DFT results

We ran r²SCAN+rVV10 on interstitial H near the interface of amorphous SiO2 on monolayer MoS2 (5.1 Å into the amorphous SiO2 from interface 2, bonded to 1 O at charge +1, bonded to 1 Si at charge -1) (remark: one site in one model; a metastable level in HSE06; its depth differs with its charge; the same calculation in HSE06 missed its lab check) and found that its thermodynamic charge transition level ε(0/-1) relative to the valence band maximum of monolayer MoS2 is 1.09 eV.